According to vdW-DF2, NaInTe2 in R-3m has a lowest optical phonon at the zone centre (negative if imaginary) of 31.84 cm⁻¹.
At the r²SCAN level, CdZn4Te5 in P3m1 shows a lowest optical phonon at the zone centre (negative if imaginary) of 15.58 cm⁻¹.
At the PET-OMAD-S (machine-learned potential) level, LaCoBN in P4/nmm shows a lowest optical phonon at the zone centre (negative if imaginary) of -38.16 cm⁻¹.
At the GGA-PBEsol level, SiGe in P63mc (+1% biaxial strain parallel to (10-10)) shows a lowest optical phonon at the zone centre (negative if imaginary) of 61.81 cm⁻¹.
According to HSEsol, MgYZn2Ga in I-4m2 has a lowest optical phonon at the zone centre (negative if imaginary) of 96.99 cm⁻¹.
According to GGA-PBEsol, Ca2NiPd intermetallic in Fm-3m has a lowest optical phonon at the zone centre (negative if imaginary) of 80.65 cm⁻¹.
According to GGA-PBEsol, Mg3Cd intermetallic in Fm-3m (using the Mg3Nd cell parameters) has a lowest optical phonon at the zone centre (negative if imaginary) of 74.17 cm⁻¹.
At the GGA-PBEsol level, CdZn3S3Te in Cm (+3% strain along the [100] axis, no transverse cell relaxation) shows a lowest optical phonon at the zone centre (negative if imaginary) of 33.14 cm⁻¹.
According to r²SCAN, InAl3P2As2 in R3m (under 6 GPa pressure) has a lowest optical phonon at the zone centre (negative if imaginary) of 48.49 cm⁻¹, a mean electronic relative permittivity of 8.091, a long-wavelength refractive index (mean over directions) of 2.844 and a birefringence (extraordinary less ordinary index) of 0.029.
At the GGA-PBEsol level, IrPS in Pmn21 shows a lowest optical phonon at the zone centre (negative if imaginary) of 130.8 cm⁻¹, a mean electronic relative permittivity of 14.49, a mean lattice thermal conductivity at 300 K of 62.24 W/(m K), a mean lattice thermal conductivity at 300 K with a single isotope of each element of 63.70 W/(m K) and a long-wavelength refractive index (mean over directions) of 3.807.
At the PET-OMAD-S (machine-learned potential) level, Zr4Mo4Al3Ga intermetallic in Amm2 shows a lowest optical phonon at the zone centre (negative if imaginary) of -72.64 cm⁻¹.
At the rev-vdW-DF2 level, Si2I in R-3m shows a lowest optical phonon at the zone centre (negative if imaginary) of 24.63 cm⁻¹, a mean lattice thermal conductivity at 300 K of 13.34 W/(m K), a lattice thermal conductivity across the c axis at 300 K of 19.42 W/(m K) and a mean lattice thermal conductivity at 300 K with a single isotope of each element of 13.68 W/(m K).
At the SevenNet-l3i5 (machine-learned potential) level, Heusler TiCo2Al in Fm-3m (+2% uniaxial strain along [110]) shows a lowest optical phonon at the zone centre (negative if imaginary) of 142.9 cm⁻¹.
According to GGA-PBEsol, Nb4Mo intermetallic in I4/m (+0.5% biaxial strain parallel to (001)) has a lowest optical phonon at the zone centre (negative if imaginary) of 166.7 cm⁻¹.
According to r²SCAN, the silver thallium selenide AgTlSe2 in R-3m has a lowest optical phonon at the zone centre (negative if imaginary) of 38.99 cm⁻¹.
According to GGA-PBEsol, AgCu2 intermetallic in P63/mmc has a lowest optical phonon at the zone centre (negative if imaginary) of 46.51 cm⁻¹, a resistivity from phonons at 300 K (in the basal plane) of 2.521 μΩ cm, a resistivity from phonons at 300 K (along c) of 2.683 μΩ cm, an electron-phonon coupling constant λ of 0.162 and an electrons' mean free path at 300 K of 31.57 nm.
According to r²SCAN, Sc2CuSn intermetallic in F-43m has a lowest optical phonon at the zone centre (negative if imaginary) of 50.19 cm⁻¹.
According to HSE, ZnS in P3m1 has a lowest optical phonon at the zone centre (negative if imaginary) of 27.76 cm⁻¹.
At the PET-MAD-S 1.6 (machine-learned potential) level, the lithium zinc aluminum selenide LiZn2AlSe4 in I-4 shows a lowest optical phonon at the zone centre (negative if imaginary) of 77.85 cm⁻¹.
According to GGA-PBEsol, Ga5N2As3 in Imm2 has a lowest optical phonon at the zone centre (negative if imaginary) of 65.78 cm⁻¹.
According to PBEsol+U, AlVO4 in F-43m has a lowest optical phonon at the zone centre (negative if imaginary) of 10.68 cm⁻¹, a mean electronic relative permittivity of 2.562, a long-wavelength refractive index (mean over directions) of 1.601 and a birefringence (extraordinary less ordinary index) of 0.000.
According to GGA-PBEsol, PdCu2Sn2 intermetallic in P-6m2 has a lowest optical phonon at the zone centre (negative if imaginary) of 39.16 cm⁻¹.
According to PET-OMat-S (machine-learned potential), SnSi7 in Cm (+1.6% biaxial strain in the (001) plane, other dimensions held) has a lowest optical phonon at the zone centre (negative if imaginary) of 76.40 cm⁻¹.
According to r²SCAN, CdTlAs3O6 in R3 has a lowest optical phonon at the zone centre (negative if imaginary) of 39.86 cm⁻¹.